When a surface Zr atom (bonded to 7 O, and to O of the adsorbate; 1.5 Å below the adsorbate-free surface's top heavy atom) beside intact adsorbed O3 on pristine (-111) facet of m-ZrO2 (coverage 0.75 per nm²) is calculated with r2SCAN+rVV10, the minimum Zr–O bond length is 2.07 Å, the Zr-O bond length (max) is 2.33 Å and the surface–adsorbate Zr–O bond length is 2.46 Å.